{"compound": "NiFe", "space_group": "No. 131", "system": "input space group Pmmm, No. 47", "method": "SevenNet-l3i5 (machine-learned potential)", "energy per atom referenced to the P42/mmc structure [meV per atom]": 0.00}
{"compound": "Ti2VAu", "space_group": "No. 123", "method": "DFT-LDA", "remark": "doubtful: it includes the strain energy of another functional's geometry", "energy per atom referenced to the P42/mmc structure [meV per atom]": 26.11}